First-principles data

MgCo2V2O8 (space group Pm) by r²SCAN+U -> quadrupole coupling size (Co) 93.2 MHz, highest NQR line (Co) 19.8 MHz
Nb3TeI7 (space group P3m1) by r²SCAN+rVV10 shifted to the HSE06 gap -> computed onset above band gap 0.10 eV, onset of direct absorption at 10 per μm 1.74 eV, direct absorption at 589 nm 17 per μm, efficiency of an ideal solar cell 0.5 μm thick by direct absorption 30.5 %
HgMnTiI6 (space group P312) by r²SCAN+U+rVV10 -> formation energy -0.66 eV per atom
MgGa6Sn (space group Amm2) by r²SCAN -> states at Fermi level with spin-orbit coupling 0.36 per eV per atom
WMo2Te4Se2 (space group P3m1) by r²SCAN+rVV10 shifted to the HSE06 gap -> computed onset above band gap 0.60 eV, onset of direct absorption at 10 per μm 1.73 eV, direct absorption at 589 nm 30 per μm, efficiency of an ideal solar cell 0.5 μm thick by direct absorption 16.2 %
LaCoSi2 (space group R-3m) by r²SCAN -> unscreened plasma energy of free electrons 3.35 eV, least unscreened plasma energy over polarisations 2.20 eV, lowest plasmon 15.16 eV, sunlight absorbed by an opaque piece 51 %, daylight through a 10 nm film 30 %, width of hyperbolic range 0.00 eV
Ba2Pt2Zn (space group Fdd2) by r²SCAN -> interband ε2 (0.5 eV) 57, interband ε2 (0.75 eV) 39, interband ε2 (1 eV) 31, interband ε2 (1.25 eV) 24, interband ε2 (1.5 eV) 16, interband ε2 (2 eV) 11
enargite (Cu3AsS4) by r²SCAN -> gap slope with pressure 39.6 meV/GPa, computed gap slope with log volume -3.22 eV, computed least direct gap slope with log volume -3.22 eV, hydrostatic bulk modulus 81.3 GPa
Bi6PuO12 (space group P-1) by r²SCAN+U -> sizes of spin moments (with spin-orbit coupling, Pu) 1.72 μB, net spin moment (with spin-orbit coupling) 1.87 μB per formula unit
TlBa2BiS5 (space group Cmc21) by r²SCAN+rVV10 -> nearest neighbours (Tl–S) 2.48 Å, nearest neighbours (Bi–S) 2.59 Å, nearest neighbours (Ba–S) 3.15 Å
C16H40CuN14 (space group I4/m) by r²SCAN+rVV10 -> elastic constant (C11) 17.4 GPa, elastic constant (C12) 8.7 GPa, elastic constant (C13) 8.6 GPa, elastic constant (C33) 18.7 GPa, elastic constant (C44) 1.7 GPa, elastic constant (C66) 1.7 GPa
double perovskite Cs2NaBiCl6 by r²SCAN+rVV10 -> distance to the next valence band 0.57 eV
chalcopyrite ZnSnP2 (space group I-42d) by r²SCAN -> field gradient Vzz (P) -6.65 ×10²¹ V/m², field gradient's asymmetry (P) 0.66
TlInBrCl (space group R3m) by r²SCAN+rVV10 -> mean Bader charge (Tl) 0.69 e, mean Bader charge (In) 0.75 e, mean Bader charge (Br) -0.69 e, mean Bader charge (Cl) -0.75 e
La2Ag2Zn15 (space group R-3m) by r²SCAN -> nearest neighbours (Zn–Zn) 2.59 Å, nearest neighbours (Ag–Zn) 2.75 Å, nearest neighbours (La–Ag) 3.13 Å
ordered Rb0.5K0.5Te (space group P-62m) by r²SCAN with spin–orbit coupling -> valence spin splitting 0.00 meV, conduction spin splitting 0.00 meV